Simulation summary

Calculations on a Ga atom (bonded to 4 O; 3.81 Å from the defect) at an O vacancy holding one H (charge +1; as H on metal; the missing O was bonded to 2 Ga and 1 Zn; nearest metals Ga at 1.7 Å, Zn at 2.2 Å, Ga at 2.2 Å, Zn at 2.8 Å and Ga at 3.2 Å) in amorphous phase of In-Ga-Zn-O with 2:3:1 cation stoichiometry with r2SCAN (remark: such values missed their lab check; a learned potential made the glass; includes a lasting rearrangement of the glass) yield a ⁷¹Ga quadrupole coupling constant (C_Q) of 20.7 MHz and a quadrupolar asymmetry parameter ηQ of 0.19. Calculations on one extra Ni atom in 7% F fluorosilicate glass (SiOF) (q = +1, cell-to-cell mean) with r2SCAN (remark: not checked against measurements; the glass is a bond-switching model) yield a barrier to diffuse 10 Å from its lowest-energy site of 0.74 eV. With PBE0-D3(BJ)/SMD//B3LYP-D4, we obtain for Si–Si scission by aqueous N(CH3)4⁺/OH⁻ in SiH(SiH3)F-SiH3 (Si cluster model) (1 M pre-complexed etchant, +3 explicit H2O, associative route) (remark: this method missed its lab check; no saddle was found, so a constrained structure stands in for it; in ωB97M-V/SMD it lies below a neighboring minimum, so is no barrier from that side) a G(TS1) − G(separated reactants) for Si–O bond formation with H transfer at 25 °C of 28.4 kJ mol⁻¹. With r²SCAN+rVV10//rev-vdW-DF2, we obtain for NH3 adsorbed on Rh(211) precovered with 1.7 (MeCp) per nm² (1.78 nm² cell) (remark: the same calculation in rev-vdW-DF2 missed its lab check on clean surfaces; the layer has a lower arrangement that the search missed; the slab's lower magnetic state isn't used) an energy of adsorption (negative = exothermic) of -1.08 eV.